DD-RSH-CAM run on HfO2 in Pca21, Zr on Hf's site (remark: this charge state isn't settled) finished: nearest-neighbour Zr–O distance, charge state +2 = 2.00 Å, zirconium displacement from the lattice site in the +2 charge state = 0.29 Å, nearest-neighbour Zr–O distance, charge state 0 = 2.03 Å, zirconium displacement from the lattice site in the 0 charge state = 0.01 Å, nearest-neighbour Zr–O distance, charge state -4 = 2.08 Å, zirconium displacement from the lattice site in the -4 charge state = 0.47 Å
DD-RSH-CAM run on ferroelectric NbLiO3 in R3c, rhombohedral, point defect Zr_{Nb} finished: nearest-neighbour Zr–O distance, charge state +3 = 1.93 Å, zirconium displacement from the lattice site in the +3 charge state = 0.36 Å, nearest-neighbour Zr–O distance, charge state -1 = 1.99 Å, zirconium displacement from the lattice site in the -1 charge state = 0.04 Å